Simulation summary

Crystal	Space group	Case	Method	Remark	Result
Hf$_{2}$N$_{2}$Se	No. 194	(11$\bar{2}$0) surface plane, film thickness 5.4 Å	HSE06	-	calculated band gap 2.07 eV
orthorhombic perovskite LaGaO$_{3}$	-	Sc replacing La, substituted fraction x = 1/8	PBEsol	-	substitution energy 1.17 eV
Ir$_{3}$PtAl$_{4}$	No. 123	neutral H interstitial defect, pure-element reservoirs, 32-atom supercell	vdW-DF2	doubtful: it includes the strain energy of another functional's geometry	E$_{f}$ 1.98 eV
ordered Hf$_{0.25}$Zr$_{0.25}$Ti$_{0.5}$S$_{2}$	No. 12	-	MACE-MPA-0+D3(BJ) (machine-learned potential)	-	volume 20.5 Å3/atom
ordered AlP$_{0.4}$Sb$_{0.6}$	No. 119	As replacing P, substituted fraction x = 1/10	PBEsol	-	calculated widest DOS gap near the Fermi level E$_{F}$ 0.631 eV; calculated HOMO-LUMO gap 0.631 eV
Hf$_{3}$NbAl$_{2}$C$_{2}$	No. 156	-	r2SCAN	-	mean density of states in a window of roughly ±0.4 eV centred on E$_{F}$ 0.311 states/eV per atom
Sn$_{2}$Ge$_{3}$Si$_{7}$	No. 6	neutral Si vacancy (site 4 of 7), periodic cell with 24 atoms	r2SCAN	-	average outward breathing displacement of the defect's nearest neighbours -0.262 angstrom; largest atomic shift in the host crystal 0.338 angstrom
Sc12ZnIn3	P4/mmm	Pb substituting for In (site 2 of 2), 1 in 6	SCAN+rVV10	-	mean density of states in a window of roughly ±0.4 eV centred on E$_{F}$ 1.405 states/eV per atom
MgZn5O6	P-4m2	neutral O interstitial, 48-atom cell, from the pure elements	LDA	doubtful: it includes the strain energy of another functional's geometry	E$_{f}$ 1.10 eV
Hf$_{8}$C$_{4}$N	No. 166	Bi replacing Hf (3-fold site), substituted fraction x = 1/16	HSE03	-	mean density of states in a window of roughly ±0.4 eV centred on E$_{F}$ 0.344 states/eV per atom
VPt$_{4}$S$_{3}$Se$_{7}$	No. 8	-	rVV10	-	calculated band gap 0.00 eV
LaIrGeN	P4/nmm	(100) surface, 12.1 Å film	r2SCAN	-	surface energy 1.35 J/m2
HfNb$_{2}$WN$_{2}$	No. 99	neutral Nb vacancy (site 1 of 2), periodic cell with 24 atoms	r2SCAN	-	average outward breathing displacement of the defect's nearest neighbours 0.039 angstrom; largest atomic shift in the host crystal 0.251 angstrom
SnGe$_{5}$Si$_{8}$	No. 8	neutral Ge vacancy (next to 1 Ge, 1 Si and 2 Sn), periodic cell with 42 atoms	PBEsol	doubtful	total magnetic moment per cell 0.168 Bohr magnetons; largest local spin magnetic moment μ$_{spin}$ 0.028 Bohr magnetons
Sc$_{3}$ZnAl$_{3}$Ge$_{2}$	No. 157	neutral native Al interstitial, periodic cell with 27 atoms	r2SCAN	-	largest atomic shift in the host crystal 2.155 angstrom
Ta$_{3}$W$_{4}$Mo$_{2}$	No. 164	-	HSE06	-	calculated band gap 0.00 eV
Cd$_{3}$Zn$_{3}$S$_{4}$Te$_{2}$	No. 156	neutral Te antisite on the S site (site 2 of 4), periodic cell with 36 atoms	HSE06	-	average outward breathing displacement of the defect's nearest neighbours 0.220 angstrom; largest atomic shift in the host crystal 0.236 angstrom
ordered Ga$_{0.25}$Al$_{0.75}$P$_{0.75}$As$_{0.25}$	No. 6	-	HSE06	-	calculated widest DOS gap near the Fermi level E$_{F}$ 2.031 eV; calculated HOMO-LUMO gap 2.031 eV
Sc$_{2}$Pd$_{5}$PtSi	No. 8	-	PBEsol	-	enthalpy of formation -0.85 eV per atom
Cs3MnH5	I4/mcm	-	r2SCAN	-	unit-cell edge length a 8.330 angstrom; lattice parameter c 12.57 angstrom
Ti$_{3}$VCN$_{3}$	No. 160	(11$\bar{2}$0) surface plane, film thickness 5.9 Å	r2SCAN	-	work function φ 3.50 eV
Nb2CuSi2	Immm	(100) surface, 5.5 Å film	PBEsol	-	surface energy 2.71 J/m2
Sr$_{2}$Ag$_{3}$Au$_{3}$Ga$_{8}$	No. 71	-	r2SCAN	-	mean density of states in a window of roughly ±0.4 eV centred on E$_{F}$ 0.351 states/eV per atom
HfNiSi	No. 166	(10$\bar{1}$1) surface plane, film thickness 10.5 Å	r2SCAN+rVV10	-	calculated band gap 0.00 eV